## tetragonal Sn2PbSi in I-42d, uniaxial strain ∥ [110]: -2%
r²SCAN results
density of states within about 0.2 eV of the Fermi energy: 0.045 states/eV per atom
strain energy: 2.839 meV/atom
tension-positive uniaxial stress: -1.441 GPa

## Sc2HfRh2 in P-3m1
MACE-MPA-0 (machine-learned potential) results
atomic volume: 20 Å³ per atom